{"compound": "amorphous InGaZnO4 with a low mass density of 4.75 g cm⁻³", "system": "O atom (bonded to 1 Ga and 2 Zn; 2.95 Å from the defect) at an O vacancy holding two H (charge 0; as two H on metals; the missing O was bonded to 1 In and 3 Zn; nearest metals Zn at 1.9 Å, In at 2.0 Å, Zn at 2.1 Å, Zn at 2.9 Å and Zn at 3.1 Å)", "method": "HSE06 on r2SCAN geometries", "remark": "such values missed their lab check; a learned potential made the glass", "C_Q (e²qQ/h) of ¹⁷O [MHz]": 4.28}